First-principles data

Q: What does hybrid DFT (HSE06) give for N on O's site next to a vacancy of O in hexagonal La2O3 in P-3m1 (charge 0, spin 1/2, on the O site with 6 La at a mean 2.73 Å and the O site with 4 La at a mean 2.39 Å, about Cs symmetry, nucleus: La with 6 O at 2.30 to 2.74 Å, 5.66 Å from the atom with the most spin) (remark: the isotropic part lacks core polarization)?
A: The isotropic ¹³⁹La hyperfine coupling a is 106 MHz and the axial ¹³⁹La hyperfine coupling b (A∥ = a + 2b) is 18.6 MHz.